Calculated properties

(110)-oriented monoclinic BaRuCoO₅ surface in #15, film thickness 10.4 Å by r2SCAN (remark: doubtful) => mean distance to the nearest neighbour 1.934 Å, distance between the film's outermost nuclei 8.739 Å, shortest distance between two atoms 1.774 Å
ilmenite nickel titanate, substitutional yttrium on the titanium site (Y_{Ti}), substitution level 1/8 by PBEsol (remark: not the ground state) => net spin moment of the cell 15 μB, largest spin moment on one atom 1.490 μB
(100)-oriented tetragonal FeCo₄ surface in #87, film thickness 9.4 Å by WC => density of states within about 0.2 eV of the Fermi level 1.270 states/eV per atom, spin polarisation near the Fermi level -73.31 %, largest spin moment on one atom 2.866 μB
orthorhombic Cu₂SiSSe₂ in #36, substitutional aluminum on the silicon site (Al_{Si}), substitution level 1/6 by r2SCAN => lattice constant a 11.41 Å, lattice constant b 6.589 Å, lattice constant c 6.254 Å, mean distance from the doped site to its 4 nearest neighbours 2.327 Å, change in volume per atom 0.538 %
(100)-oriented tetragonal LaPdAgSn₂ surface in #129, film thickness 9.1 Å by r2SCAN => theoretical band gap 0.00 eV
(100)-oriented orthorhombic SrAu₂SiSe₄ surface in #23, film thickness 16.4 Å by WC => theoretical band gap 1.11 eV
orthorhombic RbK₂I₃ in #71 by PBEsol => transverse speed of sound in a polycrystal 1.313 km/s, elastic Debye temperature 122.7 K
(101)-oriented tetragonal CaMg₅Y₄ surface in #123, film thickness 11.1 Å by HSE06 => work function 3.13 eV
trigonal germanium in #164, vanadium at a substitutional site, substitution level 1/36 by PBEsol (remark: doubtful) => substitution energy 2.26 eV
M-yttrium niobate, substitutional hafnium on the yttrium site (Hf_{Y}), substitution level 1/8 by PBEsol (remark: doubtful) => net spin moment of the cell 0.404 μB, largest spin moment on one atom 0.049 μB
(010)-oriented orthorhombic Ag₂AlF₅ surface in #71, film thickness 14.0 Å by r2SCAN => surface energy 0.68 J/m²
Sc4C2Bi in R-3m, Ge substituting for Bi, 1 in 4 by HSE06 => density of states within about 0.4 eV of the Fermi level 0.407 states/eV per atom
(112̄0)-oriented hexagonal cesium bromide surface in #194, film thickness 12.4 Å by PBEsol => theoretical band gap 3.70 eV [experiment: bulk CsBr (Pm-3m): band gap 7.3 eV]
hexagonal VCo₃ in #194 by PBEsol+DMFT => largest lasting moment of a d shell in the paramagnet 0.214 μB, largest instantaneous moment of a d shell 1.850 μB, mass enhancement of the quasiparticles 1.491
(112̄0)-oriented trigonal RbLiPbCl₆ surface in #149, film thickness 13.2 Å by PET-MAD-S 1.6 (machine-learned potential) => surface energy 0.26 J/m²
(010)-oriented orthorhombic TiVO₄ surface in #26, film thickness 8.7 Å by PBEsol => net magnetic moment 0.17 μB per atom